2H-MoSe₂, V_Mo× defect, supercell of 24 atoms, under molybdenum-rich conditions
functional: DFT (LDA)
remark: doubtful: it includes the strain energy of another functional's geometry
energy of formation: 5.49 eV

PbSnSi₁₀Ge₁₂ [P1, No. 1], V_Si× defect (site 6 of 10), 24-atom cell, μ_i = μ_i(pure element)
functional: MACE-MPA-0 (machine-learned potential)
energy of formation: 1.51 eV

W4SeTe7 [Cm], neutral W vacancy (site 2 of 4), 24-atom cell, from the pure elements
functional: r2SCAN+rVV10
energy of formation: 2.56 eV

B2 ZnAu [Pm-3m], neutral Zn-on-Au antisite, 32-atom cell, Au-rich
functional: DFT (PBEsol)
energy of formation: 0.93 eV

NbTaC₂ [Pmma, No. 51], V_C× defect (next to 4 Nb and 2 Ta), 32-atom cell, μ_i = μ_i(pure element)
functional: PET-OMAD-S (machine-learned potential)
energy of formation: 0.50 eV

In₄Se₃S [P3m1, No. 156], V_S× defect, 32-atom cell, μ_i = μ_i(pure element)
functional: PET-OMat-S+D3(BJ) (machine-learned potential)
energy of formation: 2.61 eV

Pt3TeSe5 [P3m1], neutral Se vacancy (site 5 of 5), 36-atom cell, from the pure elements
functional: rev-vdW-DF2
remark: doubtful: it includes the strain energy of another functional's geometry
energy of formation: 1.89 eV

SnZn₄SiO₈ [I4̄, No. 82], V_Zn× defect, 28-atom cell, μ_i = μ_i(pure element)
functional: DFT (PBE)
remark: doubtful: it includes the strain energy of another functional's geometry
energy of formation: 5.91 eV

Co₄NbTa [F4̄3m, No. 216], V_Ta× defect, 24-atom cell, μ_i = μ_i(pure element)
functional: DFT (PBE)
energy of formation: 2.38 eV

Al₃ScO₆ [R3, No. 146], V_Al× defect (site 1 of 3), 40-atom cell, μ_i = μ_i(pure element)
functional: DFT (LDA)
remark: doubtful: it includes the strain energy of another functional's geometry
energy of formation: 12.55 eV

Pt₂Th [Fd3̄m, No. 227], V_Th× defect, supercell of 24 atoms, under platinum-rich conditions
functional: DFT (LDA)
remark: doubtful: it includes the strain energy of another functional's geometry
energy of formation: -2.41 eV

SnGeSeTe [R3m, No. 160], Cuᵢ× defect, 28-atom cell, μ_i = μ_i(pure element)
functional: rev-vdW-DF2
remark: doubtful: it includes the strain energy of another functional's geometry
energy of formation: 1.51 eV

Ti2CN [P4/mmm], neutral N vacancy, 32-atom cell, from the pure elements
functional: PET-MAD-S 1.6 (machine-learned potential)
energy of formation: 2.93 eV

Si₃CGe₂ [P3m1, No. 156], V_Ge× defect (site 1 of 4), 36-atom cell, μ_i = μ_i(pure element)
functional: PW91
remark: doubtful: it includes the strain energy of another functional's geometry
energy of formation: 1.40 eV

AlGaP₂ [P4̄m2, No. 115], Ga_P× defect, 32-atom cell, μ_i = μ_i(pure element)
functional: DFT (PBE)
energy of formation: 3.19 eV

SnK₂O₃ [Pnma, No. 62], V_O× defect (next to 1 Sn), 24-atom cell, μ_i = μ_i(pure element)
functional: DFT (PBEsol)
energy of formation: 2.82 eV

Ru5CuAl6 [Cmmm], neutral Ru vacancy (site 2 of 3), 24-atom cell, from the pure elements
functional: DFT (PBEsol)
energy of formation: 1.35 eV

alpha-GeTe [R3m], neutral Te vacancy, 32-atom cell, Te-rich
functional: optB88-vdW
energy of formation: 2.46 eV

ZnMgSc₄S₈ [F4̄3m, No. 216], Znᵢ× defect, 28-atom cell, μ_i = μ_i(pure element)
functional: DFT (PBEsol)
remark: doubtful
energy of formation: 1.09 eV

SnGe₃ [P6₃mc, No. 186], Sn_Ge× defect (next to 1 Ge and 3 Sn), supercell of 32 atoms, under germanium-rich conditions
functional: DFT (PBEsol)
energy of formation: 0.19 eV

Hf₂Si [I4/mcm, No. 140], V_Si× defect, supercell of 24 atoms, under silicon-rich conditions
functional: PET-OMat-S (machine-learned potential)
energy of formation: 3.28 eV

Sn₃TiO₈ [Cmmm, No. 65], Hᵢ× defect, 24-atom cell, μ_i = μ_i(pure element)
functional: MACE-MPA-0 (machine-learned potential)
energy of formation: -0.27 eV

Sn₃TaSe₈ [P2/m, No. 10], Snᵢ× defect, 24-atom cell, μ_i = μ_i(pure element)
functional: PBE+D3(BJ)
energy of formation: 0.41 eV

SnSi₃O₈ [Immm, No. 71], V_Si× defect (site 1 of 2), 48-atom cell, μ_i = μ_i(pure element)
functional: DFT (r2SCAN)
energy of formation: 13.76 eV

Al2InGa3Sb6 [Cm], neutral In-on-Sb antisite (site 3 of 4), 36-atom cell, from the pure elements
functional: PBEsol+D3
remark: doubtful: it includes the strain energy of another functional's geometry
energy of formation: 1.54 eV

Ge₃Si₃N₈ [Imm2, No. 44], V_N× defect (site 2 of 4), 28-atom cell, μ_i = μ_i(pure element)
functional: PBE+D3
remark: doubtful: it includes the strain energy of another functional's geometry
energy of formation: 3.25 eV

HfCdO₃ [Cm, No. 8], Hᵢ× defect, 30-atom cell, μ_i = μ_i(pure element)
functional: DFT (PBEsol)
remark: doubtful: it includes the strain energy of another functional's geometry
energy of formation: 0.98 eV

In2Ga2P3As [Pmm2], neutral As-on-P antisite (site 2 of 2), 32-atom cell, from the pure elements
functional: MACE-MPA-0 (machine-learned potential)
energy of formation: 0.09 eV

SnGeO₄ [P2/c, No. 13], V_Sn× defect, 24-atom cell, μ_i = μ_i(pure element)
functional: SevenNet-0 (machine-learned potential)
energy of formation: 10.59 eV

Ti₄C₃N [R3̄m, No. 166], V_C× defect (site 2 of 2), 32-atom cell, μ_i = μ_i(pure element)
functional: BLYP
remark: doubtful: it includes the strain energy of another functional's geometry
energy of formation: 1.28 eV

TiHfN [Cmmm, No. 65], V_N× defect (next to 4 Hf and 2 Ti), 24-atom cell, μ_i = μ_i(pure element)
functional: PET-OMat-S (machine-learned potential)
energy of formation: 4.27 eV

Ti2N2ClBr, neutral Ti vacancy (site 2 of 2) in a sheet, 24-atom cell, from the pure elements
functional: DFT (PBE)
energy of formation: 11.14 eV